Calculated properties

We ran LAK on r²SCAN geometries on a Ga atom (bonded to 4 O; 3.33 Å from the defect) at an O vacancy holding one H (charge -1; as H on metal; the missing O was bonded to 2 In, 1 Ga and 1 Zn; nearest metals Zn at 1.8 Å, In at 1.8 Å, Ga at 1.9 Å, In at 2.7 Å and Ga at 3.3 Å) in amorphous InGaZnO₄ cooled from the melt at 270 K/ps (remark: such values missed their lab check; a learned potential made the glass; it may ionize in a larger cell; metals trap two of the electrons, and in HSE06 such forms are almost never as stable as charge +1; includes a lasting rearrangement of the glass) and found that its C_Q(⁷¹Ga) is 17.2 MHz.